Simulation summary

Rb2CdF4 in I4/mmm; vdW-DF3-opt1; hole effective mass (harmonic mean over directions) 0.963 mₑ
Cd2SiGeP4 in I-4; DFT-r2SCAN; hole effective mass (harmonic mean over directions) 0.270 mₑ; Voigt–Reuss–Hill shear modulus 41.06 GPa; Hill Young's modulus E_H 104.9 GPa; maximum phonon frequency at Γ (simulation cell) 462.9 cm-1; energy of mixing ΔE_mix (reference states: CdGeP2 and CdSiP2, both in space group I-42d) -0.132 meV atom⁻¹; ν_H 0.278
ordered Pb2Hg0.5Zn0.5Te3 in P3m1; DFT-r2SCAN; hole effective mass (harmonic mean over directions) 0.500 mₑ
KRbRuO2Cl4 in I-4m2; DFT-PBEsol (remark: doubtful); hole effective mass (harmonic mean over directions) 2.687 mₑ
BiSbS2O6F2 in Pm; DFT-HSE06; hole effective mass (harmonic mean over directions) 1.950 mₑ; maximum phonon frequency at Γ (simulation cell) 1048 cm-1
ordered Mg0.2Cd0.4Zn0.4O in Imm2; DFT-PBEsol; hole effective mass (harmonic mean over directions) 0.366 mₑ; Voigt–Reuss–Hill shear modulus 27.42 GPa; Hill Young's modulus E_H 76.54 GPa; ν_H 0.396; longitudinal sound speed in the polycrystalline material 5.277 km s⁻¹
LiSi2P3 in Imm2; TPSS (remark: doubtful: the gap is so narrow that the bands may be inverted); hole effective mass (harmonic mean over directions) 0.606 mₑ
MgSiS3 in R-3; rVV10; hole effective mass (harmonic mean over directions) 0.730 mₑ; Voigt–Reuss–Hill shear modulus 40.49 GPa; Hill Young's modulus E_H 103.6 GPa; elastic stiffness c11 150.7 GPa; elastic stiffness c12 60.80 GPa